Calculated properties

R-niobia [C2/m], neutral V<sub>O</sub>, Wyckoff 4i, x = 0.15, y = 0, z = 0.51, oxygen-rich growth
functional: r²SCAN
formation energy before relaxation: 6.50 eV

NbNiTe<sub>5</sub> [Cmcm], neutral V<sub>Ni</sub>, under nickel-rich conditions
functional: r²SCAN+rVV10
formation energy before relaxation: 1.65 eV
change in net magnetic moment: 0.0 μB